Calculated properties

amorphous Al2O3 surface at a coverage of 7.2 OH per nm², surface Al atom (bonded to 5 O, and to F of the adsorbate; 2.1 Å below the adsorbate-free surface's top heavy atom) beside intact adsorbed CH2F2, coverage = 0.90/nm2 | r²SCAN+rVV10 (remark: one small patch, and a learned potential made the glass; the surface is metastable, as it has a lower form) | minimum bond distance r_min(Al–O) 1.82 Å | d_max(Al–O) 1.96 Å | distance from surface Al to the bonded F atom of the adsorbate 2.16 Å
cubic boron nitride, nitrogen–boron divacancy, charge-state-specific ground-state geometry | DFT-HSE06 (remark: not checked against measurements) | lowest principal value of the elastic dipole tensor for q = -1, E_F = E_VBM (positive = expansive) -9.6 eV | intermediate principal value of the elastic dipole tensor (positive = expansive) for charge state -1, Fermi level at the VBM -0.6 eV | maximum principal elastic dipole, charge -1, E_F − E_VBM = 0 (positive for expansion) 1.9 eV
amorphous In2O3, In atom (bonded to 6 O at 2.09 to 2.24 Å), quenched, defect-free, sample ID 1 | DFT-r2SCAN (remark: such values missed their lab check, which had only other elements; a learned potential made the glass) | ¹¹⁵In quadrupolar coupling constant C_Q -93 MHz | EFG tensor asymmetry 0.68
CH3CHO(ads) → CH3CO(ads) + H(ads) on RhAl(110) with mixed Al/Rh termination | r²SCAN+rVV10//rev-vdW-DF2 (remark: the same calculation in rev-vdW-DF2 missed its lab check) | intrinsic activation energy of the surface step, from the adsorbed reactant 0.42 eV | saddle-point energy with respect to the gaseous reactant -0.78 eV
disilicon dinitride oxide (Cmc21, no. 36), lanthanum replacing silicon | DFT-HSE06 (remark: the carriers may be the host's own; not checked against measurements) | E_ZPL (electron capture, initial charge 0) 4.70 eV | lattice relaxation energy for electron capture by the 0 charge state 1.63 eV | mean phonon energy of the q → q − 1 electron-capture transition with q = 0 77 meV | classical energy barrier to non-radiative electron capture by the defect in charge state 0 1.45 eV | photoluminescence peak energy for radiative recombination of a conduction-band electron with the defect in charge state 0 3.07 eV | emission FWHM at 300 K for electron capture in charge state 0 0.88 eV
hafnium orthosilicate (I41/amd, no. 141), hydrogen in an interstitial position, net magnetization 0 μB (q = +1), 1 μB (q = 0) | DFT-HSE06 (remark: one charge is never the lowest (negative U); one vibration describes it poorly; such values missed their lab check) | Huang–Rhys factor on the q = +1 potential energy surface, starting from the q = 0 structure 49 | effective phonon energy at charge +1, +1/0 configuration coordinate 95 meV | effective phonon energy at charge 0, +1/0 configuration coordinate 44 meV | spectral width of the emission at T = 0 K (h⁺ capture, initial q = 0) 0.70 eV
gas-phase dissociation mmp⁺ (rearranged) → CH3OCH2C(CH3)2⁺ + O, parent molecule: 1-methoxy-2-methyl-2-propoxyl radical | ωB97M-V//ωB97X-D3(BJ) (remark: not checked against measurements) | fragmentation energy at 0 K 5.08 eV
amorphous indium gallium zinc oxide with an atomic ratio of In:Ga:Zn = 2:1:1, O atom (bonded to 1 In and 2 Ga; 2.72 Å from the defect) at an O vacancy (charge 0; the missing O was bonded to 2 In and 1 Ga; nearest metals In at 1.6 Å, In at 1.8 Å, In at 2.7 Å, Ga at 2.8 Å and Ga at 3.4 Å) | DFT-r2SCAN (remark: such values missed their lab check; a learned potential made the glass) | C_Q(¹⁷O) 4.67 MHz | EFG tensor asymmetry 0.46
β-Si3N4(0001) surface terminated with 6.0 OH nm⁻² and 6.0 NH nm⁻², reaction O-H* + RuO4 → O-RuO3(OH)*, 1.50 nm² of surface per supercell | rev-vdW-DF2//r²SCAN+rVV10 (remark: r2SCAN+rVV10 missed its lab check on barriers; the slab has a lower form) | E_TS − E_IS, with the adsorbed state as initial state (IS) 1.18 eV | E_TS relative to the separated reactants 0.85 eV
interstitial hydrogen in amorphous indium gallium zinc oxide (In:Ga:Zn = 4:1:1), mean across sites | DFT-HSE06 (remark: a learned potential made the glass; not checked against measurements) | lowest single-hop barrier for proton transfer to another O, charge +1 0.57 eV
monoclinic hafnium dioxide, hafnium monovacancy, charge +1, spin 1/2, about C1 symmetry, nucleus: O with 3 Hf at 2.04 to 2.10 Å, 2.82 Å from the atom with the most spin | PBEsol on HSE06 geometries (remark: a lower, rearranged state exists; the state is in doubt) | ¹⁷O A_iso -3.87 MHz | uniaxial hyperfine constant b of the oxygen-17 nucleus (A∥ = a + 2b) -3.57 MHz | integrated spin magnetization in the atom's Voronoi volume 0.020 electrons
dried amorphous SiO2, with strained, exposed Si and 1.4 free OH per nm², C atom (bonded to 3 H and O) of intact adsorbed MeOH, coverage 0.69 per nm² | PBEsol ΔSCF on r²SCAN+rVV10 geometries (remark: its lab check passed, but had no case like this; one small patch, and a learned potential made the glass; the surface is metastable, as it has a lower form) | C 1s XPS binding energy referred to the vacuum level of the surface before adsorption and calibrated to a single measured peak 293.61 eV